Relaxed structures from a DFT study of interstitial O near the interface of SiO2 on the polar faces of GaN

They can include metastable forms and reference structures, such as a clean host or a free molecule. Learned potentials proposed many of the starting structures, and made any amorphous part.

A periodic cell (Ga79H6N75O74Si33, charge -1, net moment 1 μB), relaxed in HSE06:
267
Lattice="11.4786 0 0 -0.4415 11.4701 0 0.483 -0.349 25.1699" pbc="T T T"
N 2.306 8.866 0.439
N 8.46 7.226 0.524
N 4.595 11.132 0.608
N 9.381 4.203 0.701
N 6.25 4.9 0.743
N 3.225 5.752 0.718
N 0.118 6.499 0.719
N 5.414 8.032 0.694
N 1.893 0.479 0.849
N 1.012 3.489 0.849
N 10.713 9.583 0.826
N 10.315 1.208 0.906
N 7.197 1.945 0.897
N 7.721 10.372 0.852
N 4.112 2.741 0.963
Ga 4.074 9.367 1.223
Ga 8.014 5.452 1.27
Ga 1.881 7.08 1.266
Ga 10.258 7.756 1.261
Ga 7.199 8.567 1.334
Ga 1.032 10.107 1.319
Ga 6.759 0.134 1.388
Ga 3.722 0.903 1.354
Ga 8.977 2.452 1.435
Ga 2.766 4.015 1.438
Ga 11.123 4.758 1.363
Ga 4.999 6.221 1.373
Ga 0.566 1.724 1.496
Ga 5.88 3.206 1.523
Ga 9.458 10.908 1.493
N 1.899 7.066 3.243
N 10.252 7.797 3.242
N 4.091 9.337 3.217
N 6.752 0.143 3.342
N 3.682 0.912 3.326
N 11.148 4.745 3.314
N 8.059 5.518 3.253
N 4.987 6.277 3.309
N 7.19 8.557 3.28
N 1.024 10.089 3.276
N 0.585 1.699 3.411
N 8.951 2.461 3.381
N 5.87 3.214 3.432
N 2.769 4 3.367
N 9.419 10.866 3.411
Ga 0.122 6.544 3.903
Ga 8.509 7.283 3.939
Ga 5.413 8.069 3.925
Ga 2.349 8.833 3.932
Ga 10.743 9.561 3.945
Ga 1.915 0.398 3.957
Ga 10.289 1.192 4.016
Ga 7.191 1.923 4.008
Ga 4.087 2.701 4
Ga 1.001 3.496 3.994
Ga 9.376 4.263 3.961
Ga 6.316 5.02 3.98
Ga 3.217 5.794 3.951
Ga 7.636 10.338 3.968
Ga 4.545 11.099 3.96
N 1.902 0.401 5.901
N 7.176 1.938 5.937
N 4.086 2.713 5.943
N 1.001 3.484 5.918
N 9.375 4.268 5.903
N 6.307 5.026 5.919
N 3.231 5.788 5.892
N 0.129 6.543 5.865
N 8.509 7.3 5.894
N 5.425 8.068 5.889
N 2.352 8.841 5.887
N 10.749 9.578 5.89
N 7.634 10.346 5.913
N 4.547 11.107 5.916
N 10.287 1.186 5.952
Ga 0.598 1.688 6.548
Ga 8.943 2.476 6.531
Ga 2.758 4.014 6.546
Ga 11.152 4.757 6.531
Ga 1.9 7.053 6.517
Ga 10.278 7.81 6.54
Ga 9.414 10.843 6.533
Ga 6.757 0.151 6.564
Ga 3.656 0.914 6.55
Ga 5.865 3.243 6.558
Ga 8.056 5.531 6.59
Ga 4.988 6.291 6.578
Ga 7.188 8.57 6.563
Ga 4.113 9.328 6.572
Ga 1.021 10.102 6.562
N 8.926 2.48 8.449
N 1.914 7.054 8.443
N 6.765 0.163 8.513
N 3.652 0.923 8.494
N 0.612 1.674 8.489
N 5.859 3.26 8.499
N 2.736 4.027 8.473
N 11.15 4.736 8.463
N 8.04 5.532 8.539
N 4.997 6.288 8.537
N 10.273 7.822 8.481
N 7.191 8.586 8.514
N 4.126 9.332 8.538
N 1.027 10.114 8.522
N 9.43 10.839 8.47
Ga 10.273 1.199 8.998
Ga 7.173 1.972 9.127
Ga 4.066 2.751 9.054
Ga 9.382 4.248 9.129
Ga 0.144 6.533 9.057
Ga 2.328 8.81 9.134
Ga 4.549 11.15 9.12
Ga 1.916 0.413 9.214
Ga 0.992 3.466 9.15
Ga 3.217 5.787 9.178
Ga 8.511 7.313 9.181
Ga 5.462 8.045 9.207
Ga 10.753 9.582 9.18
Ga 7.675 10.365 9.157
Ga 6.287 5.013 9.264
N 10.239 1.228 10.87
N 4.021 2.782 10.932
N 0.161 6.526 10.931
N 9.371 4.234 11.048
N 7.134 1.981 11.068
N 0.946 3.406 11.114
N 3.223 5.779 11.092
N 8.493 7.329 11.114
N 2.359 8.812 11.069
N 7.741 10.404 11.099
N 4.537 11.166 11.097
N 5.47 8.074 11.219
N 10.8 9.577 11.171
N 1.948 0.424 11.263
N 6.259 4.993 11.289
Ga 4.109 9.357 11.461
Ga 11.15 4.778 11.624
Ga 6.803 0.188 11.691
Ga 3.761 1.076 11.72
Ga 0.452 1.593 11.664
Ga 8.931 2.458 11.656
Ga 5.74 3.151 11.727
Ga 10.318 7.734 11.669
Ga 9.541 10.959 11.652
Ga 2.717 4.004 11.763
Ga 8.091 5.519 11.806
Ga 1.863 7.002 11.798
Ga 7.267 8.645 11.864
Ga 1.095 10.055 11.901
Ga 4.907 6.285 11.967
O 10.963 0.367 13.158
O 4.885 2.083 13.201
H 2.725 3.909 13.288
H 1.805 6.991 13.315
O 6.639 -0.109 13.433
O 8.942 2.01 13.407
O 11.255 5.143 13.398
O 10.527 7.2 13.409
O 8.501 5.497 13.536
O 1.525 9.785 13.635
O 7.367 8.987 13.65
O 4.772 6.38 13.794
Si 9.831 0.962 14.238
Si 9.942 5.674 14.276
Si 7.07 10.402 14.377
O 8.502 11.147 14.71
Si 4.943 2.442 14.811
O 6.088 3.611 14.908
Si 2.38 9.483 14.949
O 3.158 8.069 14.98
O 3.548 10.62 14.98
Si 3.918 6.652 15.14
O 9.936 4.284 15.247
O 3.48 2.93 15.297
O 2.793 5.48 15.336
O 10.571 1.69 15.466
O 9.848 6.716 15.56
O 5.376 1.205 15.745
O 0.919 3.516 15.742
O 6.118 10.281 15.698
Si 2.441 4.014 15.921
Si 10.819 3.215 16.009
Si 4.736 11.082 15.977
O 7.439 5.751 16.098
Si 6.819 4.244 16.22
O 1.49 9.576 16.285
O 4.795 6.729 16.548
Si 8.615 6.81 16.542
O 8.204 8.389 16.726
O 7.854 3.168 16.823
O 10.463 9.833 16.884
O 5.626 4.391 17.32
O 2.638 4.066 17.505
Si 0.466 9.561 17.502
Si 8.999 9.553 17.524
O 4.249 10.784 17.491
O 10.333 3.204 17.591
O 8.068 10.864 17.737
Si 5.267 5.876 17.866
O 9.108 6.379 18.022
Si 8.8 3.1 18.141
O 0.53 8.138 18.301
O 0.88 10.759 18.534
O 6.573 6.342 18.758
O 8.552 1.715 18.924
Si 2.732 4.819 18.903
O 4.044 5.772 18.917
Si 4.859 -0.23 19.029
Si 7.986 0.217 19.046
O 9.391 9.125 19.045
O 6.398 0.191 19.212
O 8.316 4.258 19.191
O 1.44 5.752 19.183
Si 8.093 5.868 19.158
O 3.977 1.109 19.288
Si 0.966 7.244 19.58
O 2.872 3.609 19.948
O 3.981 9.992 19.995
Si 1.169 -0.184 20.061
O 1.638 1.346 20.302
Si 3.11 2.058 20.282
O 2.234 7.976 20.266
Si 9.432 10.038 20.382
O 8.122 10.97 20.388
O 10.671 11.067 20.495
O 8.55 6.535 20.559
O 11.202 7.059 20.632
Si 2.834 9.318 20.933
O 1.641 10.398 21.048
Si 9.759 7.302 21.313
O 9.503 8.89 21.5
O 3.953 2.174 21.656
O 5.351 0.041 22.347
O 3.236 8.906 22.461
Si 4.83 1.48 22.798
O 9.682 6.745 22.864
O 5.733 8.966 23.416
O 4.93 4.494 23.503
O 11.076 4.587 23.55
O 1.123 7.658 23.53
O 9.79 2.238 23.622
O 6.038 2.255 23.56
O 8.369 4.412 23.637
O 2.338 5.063 23.565
O 1.126 1.186 23.74
O 6.986 6.574 23.669
O 7.791 -0.241 23.82
O 4.288 6.924 23.814
O 8.32 8.645 23.841
Si 2.297 8.703 23.784
Ga 5.606 10.705 23.786
O 9.91 10.659 23.839
Ga 0.767 5.905 23.929
O 1.671 10.209 23.875
O 3.702 1.05 23.95
Si 9.798 3.776 24.049
Ga 6.608 4.013 23.96
Si 8.537 7.062 23.957
Ga 10.86 0.899 24.102
Si 3.786 5.398 24.093
Si 5.748 7.569 24.096
Si 2.323 0.286 24.263
Si 8.447 10.176 24.256
H 7.652 1.56 25.043
H 1.505 3.088 24.998
H 11.14 9.352 24.982
H 4.671 2.409 25.119

A periodic cell (Ga79H6N75O74Si33, charge -2), relaxed in HSE06:
267
Lattice="11.4786 0 0 -0.4415 11.4701 0 0.483 -0.349 25.1699" pbc="T T T"
N 2.304 8.867 0.436
N 8.459 7.227 0.518
N 4.593 11.132 0.603
N 9.379 4.203 0.694
N 6.248 4.9 0.736
N 3.224 5.752 0.712
N 0.116 6.499 0.712
N 5.413 8.032 0.689
N 1.89 0.479 0.846
N 1.011 3.489 0.842
N 10.711 9.583 0.821
N 7.719 10.373 0.845
N 10.313 1.208 0.899
N 7.194 1.945 0.891
N 4.11 2.741 0.958
Ga 4.073 9.366 1.223
Ga 8.012 5.453 1.268
Ga 1.879 7.08 1.265
Ga 10.256 7.756 1.26
Ga 7.198 8.568 1.333
Ga 1.029 10.107 1.319
Ga 6.756 0.134 1.388
Ga 3.72 0.903 1.354
Ga 8.974 2.451 1.432
Ga 2.764 4.015 1.436
Ga 11.121 4.758 1.36
Ga 4.998 6.221 1.371
Ga 0.563 1.724 1.494
Ga 5.878 3.207 1.521
Ga 9.456 10.908 1.49
N 8.056 5.519 3.246
N 1.897 7.067 3.237
N 10.249 7.797 3.235
N 4.088 9.338 3.213
N 6.748 0.143 3.337
N 3.679 0.911 3.322
N 11.145 4.745 3.306
N 4.983 6.277 3.303
N 7.186 8.558 3.275
N 1.021 10.089 3.271
N 0.582 1.699 3.406
N 8.948 2.46 3.374
N 5.867 3.214 3.426
N 2.767 4 3.361
N 9.415 10.866 3.404
Ga 0.118 6.544 3.904
Ga 8.505 7.283 3.939
Ga 5.41 8.069 3.928
Ga 2.345 8.833 3.934
Ga 10.74 9.562 3.948
Ga 1.912 0.397 3.96
Ga 10.285 1.192 4.017
Ga 7.188 1.923 4.009
Ga 4.085 2.701 4.002
Ga 0.998 3.496 3.994
Ga 9.373 4.262 3.959
Ga 6.313 5.02 3.981
Ga 3.214 5.795 3.952
Ga 7.633 10.338 3.97
Ga 4.542 11.099 3.963
N 1.899 0.4 5.897
N 10.282 1.185 5.946
N 7.171 1.938 5.933
N 4.082 2.713 5.938
N 0.997 3.484 5.911
N 9.37 4.268 5.893
N 6.301 5.026 5.913
N 3.226 5.789 5.887
N 0.125 6.544 5.856
N 8.504 7.301 5.887
N 5.42 8.069 5.885
N 2.347 8.841 5.883
N 10.745 9.579 5.886
N 7.63 10.348 5.909
N 4.543 11.107 5.913
Ga 8.939 2.477 6.534
Ga 2.754 4.015 6.549
Ga 11.147 4.758 6.532
Ga 1.894 7.053 6.522
Ga 10.274 7.809 6.545
Ga 9.41 10.842 6.541
Ga 6.753 0.152 6.572
Ga 3.651 0.913 6.557
Ga 0.593 1.688 6.551
Ga 5.862 3.244 6.564
Ga 8.052 5.531 6.591
Ga 4.984 6.291 6.586
Ga 7.183 8.572 6.568
Ga 4.107 9.328 6.579
Ga 1.015 10.101 6.57
N 8.921 2.48 8.443
N 11.145 4.736 8.45
N 1.907 7.054 8.44
N 6.759 0.164 8.514
N 3.647 0.923 8.494
N 0.607 1.672 8.482
N 5.855 3.262 8.497
N 2.732 4.028 8.468
N 8.034 5.532 8.527
N 4.992 6.289 8.537
N 10.267 7.82 8.475
N 7.182 8.59 8.509
N 4.119 9.333 8.537
N 1.02 10.114 8.521
N 9.424 10.839 8.47
Ga 10.267 1.201 9.006
Ga 7.17 1.975 9.134
Ga 4.061 2.753 9.059
Ga 9.38 4.252 9.135
Ga 0.134 6.528 9.074
Ga 2.319 8.807 9.144
Ga 4.544 11.15 9.131
Ga 1.907 0.414 9.225
Ga 0.984 3.467 9.153
Ga 3.208 5.789 9.186
Ga 8.505 7.312 9.188
Ga 5.457 8.047 9.216
Ga 10.745 9.575 9.197
Ga 7.671 10.365 9.169
Ga 6.289 5.016 9.277
N 10.231 1.234 10.871
N 4.019 2.783 10.931
N 0.155 6.522 10.933
N 9.364 4.241 11.035
N 7.128 1.986 11.066
N 0.949 3.401 11.093
N 3.213 5.781 11.096
N 8.468 7.331 11.096
N 2.349 8.81 11.073
N 7.735 10.408 11.107
N 4.533 11.166 11.104
N 5.458 8.077 11.217
N 10.791 9.581 11.167
N 1.942 0.425 11.262
N 6.257 4.996 11.29
Ga 4.097 9.355 11.47
Ga 6.803 0.196 11.704
Ga 3.754 1.079 11.722
Ga 0.444 1.605 11.675
Ga 8.929 2.48 11.663
Ga 5.738 3.158 11.73
Ga 11.151 4.779 11.673
Ga 10.303 7.721 11.743
Ga 9.542 10.964 11.657
Ga 2.701 4.003 11.762
Ga 8.104 5.532 11.838
Ga 1.832 6.992 11.811
Ga 7.269 8.638 11.87
Ga 1.078 10.052 11.899
Ga 4.901 6.283 11.962
O 10.97 0.387 13.155
O 4.884 2.093 13.203
H 2.734 3.898 13.284
H 1.784 6.989 13.329
O 6.634 -0.076 13.45
O 8.904 1.979 13.396
O 11.249 4.899 13.431
O 10.363 7.258 13.418
O 8.509 5.451 13.557
O 1.55 9.81 13.629
O 7.291 8.993 13.652
O 4.767 6.368 13.79
Si 9.827 0.971 14.236
Si 10.024 5.748 14.198
Si 7.064 10.415 14.378
O 8.513 11.134 14.694
Si 4.946 2.463 14.811
O 6.103 3.619 14.9
Si 2.394 9.491 14.941
O 3.175 8.079 14.968
O 3.56 10.629 14.981
Si 3.92 6.653 15.135
O 3.481 2.952 15.29
O 9.888 4.328 15.304
O 2.785 5.495 15.347
O 10.558 1.709 15.457
O 9.965 6.684 15.611
O 6.13 10.313 15.716
O 5.365 1.226 15.756
O 0.913 3.513 15.775
Si 2.426 4.023 15.917
Si 10.79 3.251 15.994
Si 4.741 11.102 15.978
O 7.481 5.752 16.119
Si 6.857 4.248 16.204
O 1.514 9.578 16.286
O 4.803 6.738 16.541
Si 8.704 6.78 16.53
O 8.254 8.363 16.716
O 7.843 3.137 16.831
O 10.488 9.852 16.893
O 5.65 4.401 17.3
O 2.66 4.067 17.502
Si 9.022 9.536 17.512
Si 0.487 9.562 17.497
O 4.246 10.794 17.492
O 10.335 3.178 17.602
O 8.083 10.843 17.739
Si 5.291 5.88 17.849
O 9.138 6.379 18.046
Si 8.805 3.086 18.136
O 0.55 8.142 18.304
O 0.911 10.755 18.538
O 6.584 6.345 18.761
O 8.549 1.703 18.933
Si 2.756 4.823 18.892
O 4.067 5.775 18.908
Si 4.868 -0.234 19.029
Si 7.999 0.202 19.041
O 9.415 9.114 19.041
O 6.411 0.166 19.218
O 8.312 4.248 19.186
O 1.463 5.754 19.188
Si 8.103 5.86 19.15
O 3.996 1.109 19.301
Si 0.975 7.241 19.578
O 2.892 3.615 19.946
O 3.986 9.987 19.996
Si 1.183 -0.182 20.057
O 1.648 1.351 20.297
Si 3.12 2.063 20.278
O 2.233 7.978 20.281
Si 9.448 10.028 20.372
O 8.137 10.957 20.387
O 10.687 11.06 20.492
O 8.552 6.52 20.566
O 11.21 7.048 20.63
Si 2.839 9.322 20.936
O 1.655 10.411 21.058
Si 9.764 7.293 21.304
O 9.517 8.883 21.496
O 3.951 2.179 21.662
O 5.348 0.04 22.347
O 3.24 8.912 22.467
Si 4.83 1.481 22.797
O 9.689 6.745 22.864
O 5.737 8.965 23.411
O 4.927 4.49 23.501
O 11.077 4.583 23.545
O 1.123 7.659 23.526
O 9.791 2.237 23.615
O 6.038 2.253 23.559
O 8.368 4.408 23.629
O 2.337 5.067 23.559
O 1.126 1.188 23.735
O 6.989 6.574 23.665
O 7.789 -0.24 23.814
O 4.293 6.921 23.808
O 8.321 8.647 23.834
Si 2.295 8.706 23.783
Ga 5.605 10.704 23.784
O 9.909 10.661 23.832
O 3.701 1.047 23.95
Ga 0.764 5.907 23.924
O 1.664 10.21 23.874
Si 9.797 3.775 24.043
Ga 6.607 4.012 23.957
Si 8.541 7.065 23.951
Ga 10.86 0.899 24.098
Si 3.786 5.398 24.089
Si 5.75 7.568 24.093
Si 8.446 10.178 24.25
Si 2.321 0.286 24.26
H 7.647 1.558 25.037
H 1.503 3.086 24.991
H 11.139 9.352 24.976
H 4.669 2.407 25.114

A periodic cell (Ga79H6N75O74Si33, charge -2), relaxed in HSE06:
267
Lattice="11.4786 0 0 -0.4415 11.4701 0 0.483 -0.349 25.1699" pbc="T T T"
N 2.317 8.906 0.441
N 8.477 7.267 0.514
N 4.614 11.172 0.607
N 9.398 4.24 0.699
N 6.265 4.939 0.735
N 3.24 5.79 0.717
N 0.133 6.535 0.723
N 5.431 8.073 0.693
N 10.732 9.626 0.826
N 7.742 10.41 0.841
N 1.912 0.52 0.854
N 10.334 1.247 0.904
N 7.217 1.983 0.89
N 1.031 3.528 0.851
N 4.132 2.78 0.961
Ga 4.091 9.408 1.225
Ga 8.03 5.492 1.266
Ga 1.897 7.119 1.269
Ga 10.275 7.799 1.262
Ga 7.218 8.608 1.334
Ga 1.048 10.15 1.331
Ga 6.78 0.173 1.39
Ga 3.743 0.944 1.361
Ga 8.996 2.49 1.438
Ga 2.785 4.054 1.443
Ga 11.14 4.796 1.368
Ga 5.017 6.26 1.371
Ga 0.583 1.764 1.503
Ga 5.902 3.246 1.521
Ga 9.475 10.948 1.496
N 8.082 5.563 3.245
N 1.922 7.115 3.239
N 10.273 7.846 3.238
N 4.112 9.386 3.214
N 6.776 0.19 3.339
N 3.705 0.957 3.329
N 11.171 4.789 3.315
N 5.01 6.323 3.301
N 7.212 8.606 3.276
N 1.044 10.137 3.281
N 0.607 1.744 3.414
N 8.976 2.503 3.378
N 5.897 3.258 3.425
N 2.794 4.046 3.367
N 9.441 10.914 3.409
Ga 0.144 6.592 3.902
Ga 8.53 7.329 3.94
Ga 5.434 8.116 3.925
Ga 2.371 8.881 3.938
Ga 1.937 0.446 3.972
Ga 10.312 1.238 4.029
Ga 7.218 1.971 4.017
Ga 4.117 2.747 4.005
Ga 1.025 3.541 4.002
Ga 9.398 4.305 3.964
Ga 6.339 5.065 3.98
Ga 3.241 5.844 3.951
Ga 10.762 9.61 3.958
Ga 7.661 10.387 3.977
Ga 4.57 11.146 3.967
N 1.928 0.455 5.911
N 7.211 1.993 5.94
N 4.125 2.765 5.939
N 1.032 3.534 5.921
N 9.401 4.311 5.897
N 6.332 5.076 5.911
N 3.26 5.848 5.883
N 0.157 6.601 5.853
N 8.532 7.352 5.886
N 5.447 8.123 5.879
N 2.376 8.897 5.886
N 10.771 9.634 5.897
N 7.666 10.406 5.915
N 4.578 11.162 5.917
N 10.317 1.237 5.958
Ga 2.798 4.072 6.536
Ga 11.176 4.816 6.522
Ga 1.926 7.109 6.523
Ga 10.302 7.86 6.544
Ga 6.788 0.21 6.581
Ga 3.686 0.97 6.557
Ga 0.621 1.74 6.573
Ga 8.977 2.523 6.561
Ga 5.904 3.296 6.577
Ga 8.084 5.576 6.589
Ga 5.021 6.345 6.584
Ga 7.209 8.629 6.559
Ga 4.138 9.383 6.581
Ga 1.044 10.153 6.578
Ga 9.442 10.902 6.566
N 2.795 4.098 8.449
N 11.177 4.806 8.435
N 1.944 7.117 8.442
N 6.798 0.232 8.519
N 3.685 0.988 8.493
N 0.643 1.738 8.516
N 8.971 2.52 8.475
N 5.91 3.318 8.511
N 8.075 5.574 8.517
N 5.04 6.349 8.532
N 10.295 7.87 8.473
N 7.204 8.658 8.492
N 4.148 9.396 8.537
N 1.049 10.167 8.532
N 9.46 10.905 8.501
Ga 10.305 1.256 9.083
Ga 4.113 2.818 9.061
Ga 1.041 3.572 9.107
Ga 0.17 6.585 9.072
Ga 4.586 11.214 9.129
Ga 1.958 0.461 9.213
Ga 7.219 2.032 9.177
Ga 9.422 4.302 9.153
Ga 3.26 5.857 9.175
Ga 8.513 7.362 9.155
Ga 5.487 8.109 9.215
Ga 2.356 8.868 9.155
Ga 10.769 9.619 9.205
Ga 7.696 10.424 9.179
Ga 6.339 5.08 9.301
N 4.078 2.853 10.932
N 0.212 6.591 10.937
N 10.321 1.286 10.983
N 1.036 3.556 11.031
N 9.428 4.28 11.036
N 8.439 7.402 11.043
N 7.188 2.044 11.117
N 3.269 5.868 11.082
N 2.385 8.89 11.093
N 7.752 10.473 11.108
N 4.572 11.242 11.082
N 5.472 8.144 11.216
N 10.805 9.585 11.17
N 1.985 0.486 11.287
N 6.313 5.072 11.299
Ga 0.582 1.785 11.481
Ga 4.139 9.444 11.474
Ga 3.813 1.148 11.736
Ga 5.802 3.238 11.73
Ga 2.777 4.095 11.743
Ga 11.174 4.879 11.722
Ga 10.286 7.734 11.67
Ga 9.55 10.977 11.718
Ga 6.84 0.256 11.752
Ga 8.981 2.565 11.803
Ga 1.895 7.07 11.789
Ga 7.273 8.704 11.842
Ga 8.24 5.606 11.94
Ga 1.067 10.102 11.916
Ga 4.958 6.339 11.962
O 9.893 6.561 12.965
O 4.873 2.038 13.187
O 10.734 -0.049 13.345
H 2.79 3.967 13.263
H 1.719 6.939 13.302
O 8.849 1.774 13.428
O 6.08 11.218 13.433
O 11.176 4.534 13.479
O 8.366 4.801 13.573
O 1.4 9.655 13.639
O 7.351 8.934 13.651
O 4.734 6.364 13.793
Si 9.854 5.28 14.198
Si 9.715 0.757 14.332
Si 6.951 10.297 14.426
Si 4.897 2.36 14.803
O 6.036 3.517 14.924
Si 2.288 9.396 14.936
O 3.417 10.571 14.942
O 3.088 7.995 15.006
O 8.266 11.102 14.959
Si 3.869 6.581 15.138
O 3.423 2.838 15.267
O 2.749 5.393 15.319
O 9.813 6.545 15.343
O 10.551 1.533 15.477
O 9.863 4.141 15.465
O 5.311 1.103 15.724
O 5.932 10.102 15.693
O 0.898 3.373 15.864
Si 2.407 3.925 15.923
Si 4.607 10.991 15.955
Si 10.796 3.032 16.078
O 7.422 5.659 16.067
Si 6.817 4.148 16.201
O 1.433 9.5 16.291
Si 8.667 6.682 16.418
O 4.748 6.644 16.549
O 8.256 8.271 16.636
O 7.811 3.047 16.835
O 10.427 9.811 16.904
O 5.636 4.318 17.321
O 2.711 4.011 17.493
Si 0.427 9.533 17.513
Si 8.953 9.458 17.482
O 4.099 10.734 17.473
O 10.312 2.955 17.668
O 7.978 10.734 17.734
Si 5.279 5.801 17.853
O 9.148 6.27 17.922
Si 8.759 2.968 18.15
O 0.501 8.129 18.345
O 0.869 10.746 18.52
O 6.604 6.287 18.711
Si 2.746 4.771 18.886
O 4.08 5.692 18.945
Si 7.899 0.098 19.032
O 8.437 1.606 18.956
O 9.329 9.02 19.012
Si 4.319 11.195 19
O 1.452 5.72 19.113
Si 8.13 5.795 19.076
O 6.311 0.075 19.18
O 8.323 4.182 19.162
O 3.927 1.091 19.275
Si 0.967 7.187 19.574
O 2.785 3.565 19.949
O 3.877 9.977 19.996
Si 1.108 -0.24 20.053
Si 3.067 2.022 20.286
O 2.241 7.885 20.287
Si 9.378 9.958 20.331
O 1.617 1.268 20.36
O 8.038 10.844 20.374
O 10.586 11.033 20.412
O 8.589 6.467 20.483
O 11.223 6.969 20.641
Si 2.766 9.265 20.936
O 1.509 10.273 21.043
Si 9.764 7.239 21.276
O 9.522 8.83 21.46
O 3.945 2.173 21.639
O 5.352 0.06 22.349
O 3.215 8.907 22.463
Si 4.837 1.505 22.786
O 9.66 6.726 22.842
O 5.745 9.002 23.415
O 6.048 2.286 23.533
O 4.933 4.52 23.506
O 9.81 2.27 23.62
O 8.376 4.426 23.634
O 11.09 4.618 23.551
O 2.348 5.114 23.562
O 1.1 7.706 23.556
O 1.145 1.23 23.745
O 6.997 6.611 23.669
O 7.81 -0.208 23.809
O 4.307 6.955 23.815
Si 2.289 8.74 23.797
O 8.351 8.682 23.82
Ga 5.624 10.741 23.788
O 9.931 10.697 23.826
Ga 0.773 5.943 23.935
Si 8.55 7.099 23.947
O 1.689 10.256 23.874
O 3.717 1.093 23.954
Si 9.81 3.807 24.049
Ga 6.615 4.04 23.955
Ga 10.88 0.934 24.104
Si 3.798 5.435 24.095
Si 5.761 7.606 24.098
Si 8.469 10.212 24.245
Si 2.34 0.33 24.27
H 7.678 1.596 25.036
H 1.523 3.124 25
H 11.162 9.394 24.982
H 4.684 2.445 25.116
